Calculated properties

Within HSE06 on r2SCAN geometries, an O atom (bonded to 2 In, 1 Ga and 1 Zn; 2.96 Å from the defect) at an O vacancy (charge +2; the missing O was bonded to 1 In, 1 Ga and 2 Zn; nearest metals Zn at 2.1 Å, Zn at 2.2 Å, Ga at 2.2 Å, In at 2.3 Å and Ga at 2.9 Å) in a-InGaZnO4 (cooling rate 3 K/ps) (remark: such values missed their lab check; a learned potential made the glass) is found to have an oxygen-17 quadrupolar coupling C_Q of -2.35 MHz. CHCF2 adsorbed on Ir(111) was studied in RPBE//rev-vdW-DF2 (remark: the same calculation in rev-vdW-DF2 missed its lab check), where its formation energy (gas-phase references: CH4, HF, H2) equals 3.79 eV. The reaction O-H* + Ru(C6H6)(chd) → O-Ru(C6H6)(chd·H)* (Ru(C6H6)(chd) = (benzene)(1,3-cyclohexadiene)ruthenium) at a full inhibitor layer of acetic acid (bound by AcOH + OH* → C2H3O2* + H2O; 3.4 per nm²) on OH-terminated amorphous SiO2 (4.1 OH nm⁻²) (simulation cell cross-section 1.45 nm²) was studied in optB88-vdW//r2SCAN+rVV10 (remark: not checked against measurements; a spectator ligand has slipped on or left its metal; one patch of a glass that a learned potential made; the slab has a lower form), where its transition-state energy relative to the separated reactants equals 1.52 eV, its ETS − EIS, with the adsorbed state as initial state (IS) equals 2.48 eV, its transition-state destabilization by the inhibitor (positive if raised), inhibited minus uninhibited surface at their respective best sites equals 2.04 eV and its energy of the adsorbed products relative to the separated reactants equals 0.26 eV. An O atom (bonded to 3 Ga; 3.28 Å from the defect) at interstitial H (charge -1; as H on metal; nearest metals Ga at 1.6 Å, In at 2.5 Å, Ga at 3.0 Å, Ga at 3.2 Å and Ga at 3.5 Å) in amorphous oxide of In and Ga in the atomic ratio 1:5 was studied in r2SCAN meta-GGA (remark: not checked against measurements; a learned potential made the glass; usually not the lowest form at this charge; without the cell's charged background, about 0.2 eV higher per unit of positive charge; with the core hole its sign may differ), where its initial-state O 1s binding energy relative to the average for oxygen in the defect-free film equals -0.28 eV and its O 1s binding energy shift in the initial-state approximation, relative to the same atom without the defect equals 0.03 eV. Within ωB97X-D3(BJ), gaseous GeH3(OSiMe3) (name: (trimethylsiloxy)germane) is found to have a Ge–H interatomic distance (central atom to ligand) of 1.541 angstrom, a Ge-O internuclear distance of 1.769 angstrom, a θ_min(H–Ge–H) of 110 degrees, a largest H–Ge–H bond angle of 111 degrees, a smallest H–Ge–O bond angle of 107 degrees and a maximum H–Ge–O valence angle of 109 degrees. Within r2SCAN ΔSCF, the arsenic–fluorine complex (As_Ge–F_O) in tetragonal GeO2 (charge 0, atom: As with 5 O at 1.85 to 2.12 Å and 1 F at 2.31 Å, part of the defect) (remark: such values missed their lab check) is found to have an As 3d core-level binding energy shift relative to substitutional As on the Ge site in charge state +1 of -2.28 eV, an initial-state contribution to the As 3d core-level shift relative to substitutional As on the Ge site in charge state +1 of -2.74 eV and a final-state contribution to the As 3d core-level shift relative to As on the Ge site in charge state +1 of 0.46 eV. Within HSE06 on r2SCAN geometries, an In atom (bonded to 5 O; to 6 O without the defect; 2.57 Å from the defect) at an O vacancy (charge +2; the missing O was bonded to 1 In and 3 Zn; nearest metals Zn at 2.0 Å, Zn at 2.2 Å, Zn at 2.5 Å, In at 2.6 Å and Zn at 3.4 Å) in amorphous In-Zn oxide (In:Zn = 1:1) (remark: such values missed their lab check, which had only other elements; a learned potential made the glass) is found to have a ¹¹⁵In nuclear quadrupole coupling constant (C_Q) of 200 MHz. Within r2SCAN+rVV10//rev-vdW-DF2, the reaction W(cyclo[CCHCHCHCH])(Cp)* → W(Cp)* + cyclo[CCHCHCHCH]* on W(110) (remark: the same calculation in rev-vdW-DF2 missed its lab check) is found to have a forward barrier Ea,fwd, referenced to the adsorbed reactant of 1.03 eV. The reaction Si-N + H2 → Si-H + H-N of one molecule with one Si-N bond in amorphous SiOCN with 11% H (modelled as Si40O40N18C10H14) (at one 1.74 Å bond picked for a low transition state, with the attacked Si bonded to 1 O, 1 N and 2 C, and the leaving N to 1 H and 2 Si at angles of 113° and 121° to the bond) was studied in PBE0-D3(BJ) on r2SCAN+rVV10 geometries (remark: the glass is a bond-switching model), where its calculated Eg(Γ) before the molecule arrives equals 6.67 eV, its calculated Γ-point band gap of the supercell in the pre-reaction complex equals 6.75 eV and its calculated Γ-point electronic gap of the cell in the reaction's final state equals 6.59 eV. Within rev-vdW-DF2, the O2 adsorbate on the Si/Ti-terminated Ti5Si3(0001) facet (remark: this method missed its lab check on binding energies; the program warned about an electronic state; some starts fell apart, so it may be short-lived) is found to have an adsorption free energy in the harmonic approximation at 200 °C and 10 Pa of -1.21 eV, an adsorption free energy in the harmonic approximation at 300 °C and 10 Pa of -0.96 eV and an adsorption free energy in the harmonic approximation at 400 °C and 10 Pa of -0.72 eV. the surface reaction BOC(CH3)(CHC(CH3)(O))(ads) → acac(ads) + B(ads) on Ru(10-15) (acac: acetylacetonate) was studied in harmonic transition-state theory on optB88-vdW//rev-vdW-DF2 (remark: the same calculation in rev-vdW-DF2 missed its lab check on barriers), where its base-10 logarithm of the forward reaction rate constant in s⁻¹ at 200 °C equals 3.8, its base-10 logarithm of the forward reaction rate constant in s⁻¹ at 300 °C equals 5.4, its base-10 logarithm of the forward reaction rate constant in s⁻¹ at 400 °C equals 6.5 and its log10 of the backward rate constant in site⁻¹ s⁻¹ at 300 °C and unit coverages equals 6.3. gaseous N2⁺ (doublet, cation of: nitrogen) was studied in ωB97X-D3(BJ), where its zero-point energy EZP equals 0.147 eV and its ωe equals 2368 cm-1.